Computed values

compound  symmetry  case  theory  remark  result
Ru  P6_3/mmc  rhodium on a ruthenium site at a coherent twin boundary (CTB) on (10-12)  r2SCAN  not checked against measurements  segregation energy E_seg at the fault-plane site with the smaller atomic volume, negative if segregation is favourable 0.037 eV; segregation energy at the lowest-energy site near the fault (negative = bound) -0.083 eV
the reaction HCOOH* → HCO* + OH* on Mo(110) precovered with 1.7 PhEt per nm²  -  1.75 nm² cell, PhEt: ethylbenzene  RPBE//rev-vdW-DF2  not checked against measurements; the search may have missed a lower arrangement of the layer  energy of reaction with all species adsorbed separately -1.25 eV
otherwise H-covered GaN(0001)  -  reaction Cl* → Cl(g) (desorption of a radical) at a surface Ga atom, H on three top atoms in four, a neighbouring Ga bears H, 1.05 nm² cell  HSE06-D3(BJ)//r2SCAN+rVV10  not checked against measurements  desorption energy (E_des) 4.76 eV
Hf in place of one Ni atom 0.3 Å below the Ni/Si-terminated NiSi(111) surface  -  axes b < a < c, Hf relaxes off the site  RPBE on rescaled rev-vdW-DF2 geometries  the same calculation in rev-vdW-DF2 missed its lab check on pure metals  incorporation energy of Hf in place of Ni with respect to crystalline Hf and ferromagnetic crystalline Ni 0.30 eV
GaSb  -  phosphorus incorporated on the antimony sublattice, electrically neutral, 1x10^20 defects/cc  HSE06 (partly with r2SCAN force constants) + T-matrix and Boltzmann transport  the same calculation in r2SCAN missed its lab check  average mass-only phonon-defect scattering rate at 0.5 THz 0.026 ns⁻¹; average mass-only phonon-defect scattering rate at 1 THz 0.46 ns⁻¹; average mass-only phonon-defect scattering rate at 1.5 THz 4.1 ns⁻¹; average mass-only phonon-defect scattering rate at 2 THz 20 ns⁻¹; average mass-only phonon-defect scattering rate at 3 THz 38 ns⁻¹
amorphous HfO2 with 6.7×10¹⁴ OH/cm²  -  reaction O-H* + HfCp(NMe2)3 → O-Hf(C5H5)(NMe2)2* + HNMe2 (HfCp(NMe2)3 = (cyclopentadienyl)tris(dimethylamido)hafnium) at a full inhibitor layer of CF3COOH (bound by CF3COOH + OH* → C2O2F3* + H2O; 4.2 per nm²), supercell area 1.19 nm², p_gas = 10 Pa  transition-state theory on ωB97M-V//r2SCAN+rVV10  not checked against measurements; a surface atom is drawn up, over an unknown barrier; an unconfirmed saddle; one patch of a glass that a learned potential made; with estimated vibrations  log10 of the net rate per site in s⁻¹ at 150 °C, for this reaction in the absence of competing ones -17.2; log10 of the net rate per site in s⁻¹ at 250 °C, for this reaction in the absence of competing ones -14.8; log10 of the net rate per site in s⁻¹ at 350 °C, for this reaction in the absence of competing ones -13.1
diamond (C)  -  tungsten interstitial, μi = μi(pure element) for every species  r2SCAN with HSE06 band edges  a lower state may be missing; not converged with the cell's size; not checked against measurements  formation energy with the Fermi level at midgap 20.61 eV; equilibrium charge state for a mid-gap Fermi level 0.00 e
rupture of the Si–N bond of Si(OH)3-NHSiH3 (a molecular model of silicon nitride) by the OH⁻ anion together with the N(CH3)4⁺ cation in water  -  with 3 extra waters treated explicitly, 1 mol L⁻¹ preassembled etchant, via an associative path other than the lowest path identified  ωB97M-V/SMD//B3LYP-D4  this method missed its lab check; ωB97M-V's Si-N barriers are far below those from measured etch rates  overall free-energy barrier ΔG‡ (25 °C, largest climb from the reactants or any earlier minimum) 67.2 kJ/mol
gaseous SOF⁻  -  singlet, anion of: fluorooxosulfur  PBE0-D3(BJ)//ωB97X-D3(BJ)  -  singlet-to-triplet electronic energy change 0.40 eV
NH2NH on CH2CHCH2-precovered Rh(111) (2.0 CH2CHCH2/nm²)  -  1.01 nm² surface supercell  optB88-vdW//rev-vdW-DF2  the same calculation in rev-vdW-DF2 missed its lab check on clean surfaces  formation energy ΔEf with respect to gaseous NH3 and H2 0.74 eV; change in E_ads with respect to the pristine surface (positive = less strongly bound) 0.27 eV
Mo(NMe2)4 adsorbed on bare RuO2(110)  -  coverage 0.85 per nm², intact  r2SCAN+rVV10  the slab's magnetism is unchecked; the slab's magnetism is probably much exaggerated; at best metastable, as a reacted form is lower in r2SCAN+rVV10  shortest Mo-Ru bond length between adsorbate and surface 2.60 Å; shortest H-Ru bond length between adsorbate and surface 2.00 Å; shortest Mo-O bond length between adsorbate and surface 2.02 Å; largest Mo-N bond length change, adsorbed minus free molecule 0.125 Å; largest C-H bond length change, adsorbed minus free molecule 0.034 Å; largest C-N bond length change, adsorbed minus free molecule -0.029 Å
[RuOF3(OH)(H2O)](aq) + HF(aq) = [RuOF4(H2O)](aq) + H2O  -  -  PBE0-D3(BJ)/SMD//B3LYP-D4 with no outer waters  not checked against measurements, and ωB97M-V/SMD's mean absolute error on binding constants is 8.1 log units  log10(Keq) at T = 25 °C -4.5
F⁻ + NbF4(AsH3) dissociation channel of isolated NbF5(AsH3)⁻  -  -  ωB97M-V//ωB97X-D3(BJ)  not checked against measurements  energy change on dissociation at 0 K 3.70 eV
homogeneous gas reaction in which RhCl(PF3) oxidatively adds SiH2Cl2 to afford RhH(SiHCl2)Cl(PF3)  -  -  PW6B95-D3(BJ)//ωB97X-D3(BJ)  the same calculation in ωB97M-V missed its lab check on transition metals' reaction enthalpies  ΔH_rxn at 298 K -185.7 kJ/mol
low-density a-InGaZnO4 model with ρ = 5.24 g·cm⁻³  -  Zn atom (bonded to 4 O at 1.95 to 2.05 Å), non-defective cell, melt-quench realization 6  r2SCAN with semicore states  such values missed their lab check; a learned potential made the glass; the sign means little, as η is near 1  electric quadrupole interaction constant C_Q(⁶⁷Zn) 20.5 MHz
gas-phase reaction GeCl4 + HCOOH → GeCl3OCHO + HCl  -  -  transition-state theory with Eckart tunneling on PW6B95-D3(BJ)//ωB97X-D3(BJ)  the same calculation in ωB97M-V missed its lab check on rates  log₁₀ of the second-order rate constant (cm³ molecule⁻¹ s⁻¹) in the infinite-pressure limit at 100 °C -25.3; log₁₀ of the second-order rate constant (cm³ molecule⁻¹ s⁻¹) in the infinite-pressure limit at 200 °C -23.0; log₁₀ of the second-order rate constant (cm³ molecule⁻¹ s⁻¹) in the infinite-pressure limit at 300 °C -21.4; log₁₀ of the second-order rate constant (cm³ molecule⁻¹ s⁻¹) in the infinite-pressure limit at 400 °C -20.3
GaN  -  strontium incorporated on the gallium sublattice, total spin moment of 1 μB in the 0 charge state and 0 μB in the -1 charge state  DD-r2SCAN  such barriers missed their lab check, and real ones can be far lower  classical electron-capture energy barrier from the crossing of the configuration-coordinate curves, initial charge 0 1.38 eV; Marcus-theory energy barrier to electron capture, initial charge 0 1.51 eV; ΔEb for h⁺ capture (Marcus), initial charge state -1 0.06 eV
free-standing monolayer GeSe (puckered)  -  -  HSE06  such values missed their lab check  valence band maximum vs. vacuum -5.12 eV
amorphous Si3N4 with 4.3 NH2 and 4.3 NH per nm²  -  reaction [C7H5O2]* + MoO2Cl2 → Cl* + [C7H5O2]MoO2Cl at a full inhibitor layer of benzoic acid (bound by PhCOOH + NH2* → C7H5O2* + NH3; 4.3 per nm²), 1.16 nm² cell  r2SCAN+rVV10  not checked against measurements; a higher saddle may lie on the way; its edge-sharing tetrahedra may be unusually reactive; one patch of a glass that a learned potential made; the slab has a lower form  apparent barrier (transition state vs. separated reactants) 2.15 eV; ΔE‡ (from the adsorbed state) 2.57 eV
gaseous BMe3(OH2)  -  name: aquatrimethylboron  ωB97X-D3(BJ)  -  net atomic charge of boron in the Hirshfeld scheme 0.11 e; stockholder (Hirshfeld) charge on each methyl ligand -0.13 e; Hirshfeld charge on the aqua ligand 0.26 e
loss of Cl⁻ from MoCl2(OH) on gas-phase electron attachment to leave neutral MoCl(OH)  -  -  r2SCAN-D4//ωB97X-D3(BJ)  not checked against measurements  thermodynamic energy threshold E_thr at 0 K 0.66 eV
an isolated pair of neutral He and Si atoms  -  lowest electronic state found, head-on collision, by centre-of-mass energy  scalar-relativistic ωB97M-V  not checked against measurements  minimum internuclear distance at a collision energy of 1 eV 1.550 Å; minimum internuclear distance at a collision energy of 3 eV 1.248 Å; minimum internuclear distance at a collision energy of 10 eV 0.975 Å; minimum internuclear distance at a collision energy of 30 eV 0.754 Å; minimum internuclear distance at a collision energy of 100 eV 0.522 Å; minimum internuclear distance at a collision energy of 300 eV 0.3162 Å
clean (100) surface of tungsten  -  one impact of a neutral 15 eV He atom, incident along the normal, on a line that passes 1.45 Å from W at the top and 1.35 Å from W 1.5 Å below the top, slab at 0 K, at the moment of the greatest force on the projectile  r2SCAN+rVV10 on r2SCAN geometries  not checked against measurements; one trajectory, not a mean  system potential energy measured from that of the unperturbed target and the free projectile 12.78 eV
antipolar orthorhombic (Pbca) Hf0.5Zr0.5O2 doped with 6.25 cat.% Ce  -  Hf15Zr15Ce2O64 SQS supercell, one configuration, matched to the polar phase's (111) plane at +1% biaxial strain, own lowest-energy orientation  r2SCAN+rVV10  not checked against measurements  shortest axis of the pseudocubic unit cell 5.075 Å; intermediate edge length of the pseudocubic cell 5.108 Å; maximum pseudocubic lattice parameter 5.279 Å
gas-phase dissociative ionization e⁻ + ZrCl(NMe2) → Zr(NMe2)⁺ (rearranged) + Cl + 2 e⁻  -  -  PBE0-D3(BJ)//ωB97X-D3(BJ)  not checked against measurements; a ground state's spin is unsure  thermodynamic energy threshold E_thr at 0 K 10.91 eV
aqueous oxidation of the Si-P bond of SiH2(OH)-PH2 (a cluster model of phosphorus-doped silicon) by peracetic acid  -  3 additional explicit water molecules, 1 M etchant, stepwise oxidation  ωB97M-V/C-PCM//B3LYP-D4  this method missed its lab check  ΔG of the reactant complex vs. separated reactants (25 °C) 27.6 kJ/mol; Gibbs energy of the first transition state relative to the separated reactants (P-O forms and O-O breaks, 25 °C) 92.1 kJ/mol; Gibbs energy of the first intermediate relative to the separated reactants (with the bond whole after the oxidant has split, 25 °C) -280.4 kJ/mol; G_rel(TS2) at 25 °C (Si–O bond making, isolated reactants = 0) -263.9 kJ/mol; Gibbs energy of the second intermediate relative to the separated reactants (adduct after the oxidant has split, 25 °C) -335.1 kJ/mol; Gibbs energy of the third intermediate relative to the separated reactants (with the bond whole after the oxidant has split, 25 °C) -296.4 kJ/mol
bare Co(0001)  -  reaction MoO2Cl2 → MoOCl2* + O* at a full inhibitor layer of butanethiol (bound by BuSH → C4H9S* + ½ H2; 6.1 per nm²), 1.47 nm² cell  r2SCAN+rVV10  the inhibitors move aside, over an unknown barrier  atoms-in-molecules (AIM) charge of the reacting Co atom at the transition state 0.38 e; atoms-in-molecules (AIM) charge of the reacting Mo atom at the transition state 1.55 e; atoms-in-molecules (AIM) charge of the reacting O atom at the transition state -1.07 e
CH3CH* → CH3C* + H* step on the Si-terminated PtSi(011) slab (axes b < a < c)  -  -  rev-vdW-DF2  this method missed its lab check  activation energy from the adsorbed reactant 1.57 eV
Pt13In9  C2/m  r2SCAN structure, axes b < c < a  PBEsol  -  average Fermi velocity 4.97 ×10⁵ m/s
an isolated pair of neutral He and In atoms  -  lowest electronic state found, relative to the separate atoms  scalar-relativistic LDA  not checked against measurements  interaction potential at an internuclear distance of 2.2 Å 0.158 eV; interaction potential at an internuclear distance of 2.4 Å 0.042 eV; interaction potential at an internuclear distance of 2.6 Å -0.009 eV; interaction potential at an internuclear distance of 2.8 Å -0.027 eV
bare β-Ga2O3(010)  -  reaction HfCl4 → HfCl3* + Cl* (dissociative adsorption), surface cell area 1.37 nm²  rev-vdW-DF2//r2SCAN+rVV10  r2SCAN+rVV10 missed its lab check on barriers  transition-state energy relative to the adsorbed state 0.19 eV; apparent activation energy (TS relative to the separated reactants) -3.17 eV; reverse barrier height Eb,rev 0.35 eV
near-interfacial V_O in an amorphous ZrO2/Al2O3 bilayer, both layers amorphous  -  interface 1, depth 5.4 Å into a-ZrO2, 3 zirconium neighbors  r2SCAN  one site in one model; a metastable level in HSE06; the glass itself may hold the carrier; the same calculation in HSE06 missed its lab check  (+1/0) charge transition level above the VBM of amorphous ZrO2 3.33 eV